Simulation summary

Task: estimate the r2SCAN+D4 result for B2NP (P-4m2) (uniaxial strain ε = +2% along [001]).
Answer: calculated band-gap energy 0.76 eV

Q: What does vdW-DF-cx give for Rb2CaMgAs2 (P-4m2)?
A: The calculated band-gap energy is 1.24 eV.